## Si2Cl6 adsorbed at Ni/Si-terminated NiSi(111) with 1.9 nm⁻² of pre-adsorbed Me-amd, 1.54 nm² cell, Me-amd: N,N'-dimethylacetamidinate
rev-vdW-DF2 results
remark: the search may have missed a lower arrangement of the layer
d_max(Cl-Si) within the adsorbate: 2.06 Å
intra-adsorbate Si–Si bond length: 2.34 Å